Within SG4, trigonal As2 Cu2 Ti1 (P3̄m1) is found to have a D(E) averaged from about 0.2 eV below to about 0.2 eV above EF of 0.256 states/eV per atom.
In2SeS (R3m) (on the lattice of Y2SeS) was studied in GAM, where its D(E) averaged from about 0.2 eV below to about 0.2 eV above EF equals 0.089 states/eV per atom.
tetragonal Co3 Fe2 Ni1 (P4mm) was studied in r2SCAN+rVV10, where its D(E) averaged from about 0.2 eV below to about 0.2 eV above EF equals 0.631 states/eV per atom, its spin polarization P close to the Fermi level equals -56.79 % and its highest spin moment of any atom equals 2.852 μ_B.
ω-niobium metal was studied in revTPSS, where its D(E) averaged from about 0.2 eV below to about 0.2 eV above EF equals 0.994 states/eV per atom and its mean Fermi velocity ⟨vF⟩ equals 4.500 10⁵ m/s.
Within LAK, Al2B3N4Sb (Imm2) is found to have a D(E) averaged from about 0.2 eV below to about 0.2 eV above EF of 0.096 states/eV per atom.
rhombohedral Ge1 In1 Te2 (R3̄m) (-1% uniaxial strain along [1-100]) was studied in vdW-DF3-opt1, where its D(E) averaged from about 0.2 eV below to about 0.2 eV above EF equals 0.426 states/eV per atom and its mean Fermi velocity ⟨vF⟩ equals 7.280 10⁵ m/s.
Within r2SCAN+SOC, hexagonal Ge2 Mg4 Pt1 Zn1 (P6̄m2) is found to have a D(E) averaged from about 0.2 eV below to about 0.2 eV above EF of 0.377 states/eV per atom.
Within LDA+SOC, Zr3Au (P4/mmm) (on the lattice of Nb3Au) is found to have a D(E) averaged from about 0.2 eV below to about 0.2 eV above EF of 1.098 states/eV per atom and a mean Fermi velocity ⟨vF⟩ of 3.417 10⁵ m/s.
tetragonal Ni2 Si2 Yb1 (I4/mmm) (+1.5% biaxial strain in the (100) plane, other dimensions held) was studied in PBEsol, where its D(E) averaged from about 0.2 eV below to about 0.2 eV above EF equals 1.438 states/eV per atom, its total energy per atom referenced to zero strain equals 6.030 meV/atom and its mean in-plane stress (negative in compression) equals 4.357 GPa.
orthorhombic Ni1 Pt3 (Pmmm) was studied in PBEsol+SOC, where its D(E) averaged from about 0.2 eV below to about 0.2 eV above EF equals 1.741 states/eV per atom, its highest spin moment of any atom equals 0.542 μ_B and its magnitude of the largest atomic orbital magnetic moment equals 0.041 μ_B.
Within HISS+SOC, monoclinic Cu2 S1 Te2 (C2/m) is found to have a D(E) averaged from about 0.2 eV below to about 0.2 eV above EF of 0.264 states/eV per atom.
cubic Ba2 Li1 O6 Ti1 (Fm3̄m) (on the lattice of LiBa2RuO6) was studied in HSE06, where its D(E) averaged from about 0.2 eV below to about 0.2 eV above EF equals 0.421 states/eV per atom, its spin polarization P close to the Fermi level equals -100 % and its highest spin moment of any atom equals 0.534 μ_B.
Within PBEsol, trigonal Al1 As1 In3 N3 (P3m1) is found to have a D(E) averaged from about 0.2 eV below to about 0.2 eV above EF of 0.078 states/eV per atom.
orthorhombic Co2 Ta3 W1 (Fmm2) (+0.75% biaxial strain in the (001) plane) was studied in HSE06, where its D(E) averaged from about 0.2 eV below to about 0.2 eV above EF equals 0.579 states/eV per atom, its total energy per atom referenced to zero strain equals 1.542 meV/atom and its mean in-plane stress (negative in compression) equals 2.369 GPa.
rhombohedral Cu1 Sr1 (R3̄m) was studied in HISS+SOC, where its D(E) averaged from about 0.2 eV below to about 0.2 eV above EF equals 0.456 states/eV per atom and its mean Fermi velocity ⟨vF⟩ equals 6.273 10⁵ m/s.
tetragonal B2 La1 Ru2 (I4/mmm) was studied in HSE06, where its D(E) averaged from about 0.2 eV below to about 0.2 eV above EF equals 0.267 states/eV per atom.
Within r2SCAN+D3(BJ), tetragonal Mg1 Zr3 (I4/mmm) (-1.5% biaxial strain in the (001) plane) (remark: doubtful: the average over energy may be far from the value at the Fermi level itself, and can even change the other way) is found to have a D(E) averaged from about 0.2 eV below to about 0.2 eV above EF of 0.750 states/eV per atom.
Within LDA, tetragonal P2 Pd2 Y1 (P4/mmm) is found to have a D(E) averaged from about 0.2 eV below to about 0.2 eV above EF of 0.420 states/eV per atom.
trigonal Cr1 Ga2 Se4 (P3̄m1) was studied in r2SCAN+rVV10, where its D(E) averaged from about 0.2 eV below to about 0.2 eV above EF equals 0.384 states/eV per atom, its spin polarization P close to the Fermi level equals 71.63 % and its highest spin moment of any atom equals 3.619 μ_B.
LaCeIr2Ga6 (Amm2) (+2% biaxial strain in the (001) plane, other dimensions held) was studied in HSE06, where its D(E) averaged from about 0.2 eV below to about 0.2 eV above EF equals 0.582 states/eV per atom, its total energy per atom referenced to zero strain equals 8.349 meV/atom and its mean in-plane stress (negative in compression) equals 3.308 GPa.
Within PBEsol, trigonal Ir2 Mg1 Sn2 (P3̄m1) (+0.75% biaxial strain in the (11-20) plane) is found to have a D(E) averaged from about 0.2 eV below to about 0.2 eV above EF of 0.401 states/eV per atom, a total energy per atom referenced to zero strain of 1.515 meV/atom and a mean in-plane stress (negative in compression) of 1.741 GPa.
rhombohedral Au2 Sb1 Zn1 (R3m) was studied in r2SCAN, where its D(E) averaged from about 0.2 eV below to about 0.2 eV above EF equals 0.346 states/eV per atom, its mean Fermi velocity ⟨vF⟩ equals 8.964 10⁵ m/s, its isotropically averaged Drude plasma energy equals 6.505 eV, its free-carrier plasma energy in the ab plane equals 7.092 eV, its c-axis Drude plasma frequency equals 5.133 eV and its bulk resistivity × MFP, directional mean equals 11.94 10⁻¹⁶ Ω m².
Within PBEsol, orthorhombic Al1 Cu1 Mg2 (Amm2) is found to have a D(E) averaged from about 0.2 eV below to about 0.2 eV above EF of 0.325 states/eV per atom, a mean Fermi velocity ⟨vF⟩ of 8.840 10⁵ m/s, a Hill-averaged shear modulus GH of 34.65 GPa, a Young's modulus (Voigt–Reuss–Hill average) of 87.56 GPa, an isotropically averaged Drude plasma energy of 6.804 eV and a bulk resistivity × MFP, directional mean of 10.84 10⁻¹⁶ Ω m².
Within HSEsol, cubic Ag1 Au1 Ca2 (Fm3̄m) is found to have a D(E) averaged from about 0.2 eV below to about 0.2 eV above EF of 0.672 states/eV per atom and a mean Fermi velocity ⟨vF⟩ of 6.889 10⁵ m/s.